Simulation summary

We ran DFT-r2SCAN on an O atom (neighbours Ga at 1.84 Å (which has 4 O), In at 2.10 Å (6 O), In at 2.12 Å (5 O); 2.5 Å from the defect) at interstitial H (charge -1; as H on metal; nearest metals Zn at 1.8 Å, In at 2.0 Å, In at 2.4 Å, Ga at 2.7 Å and Ga at 2.7 Å) in a-InGaZnO4 (cooling rate 3 K/ps) (remark: not checked against measurements; a learned potential made the glass; usually not the lowest form at this charge; without the cell's charged background, about 0.2 eV higher per unit of positive charge; with the core hole its sign may differ) and found that its O 1s binding energy shift in the initial-state approximation, relative to the O mean in the pristine film is -0.27 eV and its ΔE_B(O 1s, initial state) with respect to the same site in the defect-free cell is -0.48 eV.
When an O atom (bonded to 1 In, 2 Ga and 1 Zn; 2.86 Å from the defect) at an O vacancy (charge +2; the missing O was bonded to 2 Ga and 1 Zn; nearest metals Zn at 2.2 Å, Ga at 2.3 Å, Ga at 2.6 Å, Zn at 3.3 Å and Zn at 3.5 Å) in amorphous In-Ga-Zn-O (In:Ga:Zn = 1:2:1) is calculated with DFT-r2SCAN (remark: not checked against measurements; a learned potential made the glass; without the cell's charged background, about 0.2 eV higher per unit of positive charge; with the core hole its sign may differ), the O 1s binding energy shift in the initial-state approximation, relative to the O mean in the pristine film is 0.75 eV and the ΔE_B(O 1s, initial state) with respect to the same site in the defect-free cell is 0.14 eV.
We ran DFT-r2SCAN on an O atom (bonded to 2 In and 1 Ga; 3.29 Å from the defect) at interstitial H (charge -1; as a hydroxyl; nearest metals Ga at 2.5 Å, In at 2.6 Å, In at 2.8 Å, In at 2.9 Å and In at 3.0 Å) in indium gallium oxide (amorphous, 1 In per 1 Ga) (remark: not checked against measurements; a learned potential made the glass; metals trap two of the electrons, and in HSE06 such forms are almost never as stable as charge +1; includes a lasting rearrangement of the glass; without the cell's charged background, about 0.2 eV higher per unit of positive charge; with the core hole its sign may differ) and found that its O 1s binding energy shift in the initial-state approximation, relative to the O mean in the pristine film is -0.81 eV and its ΔE_B(O 1s, initial state) with respect to the same site in the defect-free cell is 0.00 eV.
When an O atom (bonded to 3 In and 1 Zn; 2.79 Å from the defect) at an O vacancy holding two H (charge 0; as two H on metals; the missing O was bonded to 1 In and 2 Zn; nearest metals Zn at 2.2 Å, In at 2.2 Å, Zn at 2.4 Å, In at 2.9 Å and Zn at 3.2 Å) in amorphous In-Ga-Zn-O (In:Ga:Zn = 2:1:3) is calculated with DFT-r2SCAN (remark: not checked against measurements; a learned potential made the glass; with the core hole its sign may differ), the O 1s binding energy shift in the initial-state approximation, relative to the O mean in the pristine film is 0.21 eV and the ΔE_B(O 1s, initial state) with respect to the same site in the defect-free cell is -0.02 eV.